Computed values

We ran r2SCAN+rVV10 on a surface Pt atom (bonded to 3 Pt, and to 2 C and Al of the adsorbate; 1.8 Å above the adsorbate-free surface's top heavy atom) beside the adsorbed product of the step AlMe2* → AlMe* + Me* (earlier: AlMe3 monomer dissociates at its bond to Me) on adsorbate-free Pt(111) (adsorbed at an areal density of 0.94/nm²) (remark: one Me had left the Al atom beforehand, which the equation doesn't show; the program warned about the relaxation's electronic state; the product may have lower forms) and found that its shortest Pt–Pt bond is 2.57 angstrom, its length of the longest platinum–platinum bond is 2.97 angstrom, its shortest Pt–C bond length to the adsorbate is 2.04 angstrom, its maximum Pt–C bond distance to the adsorbate is 2.05 angstrom and its Pt–Al bond length to the adsorbate is 2.39 angstrom.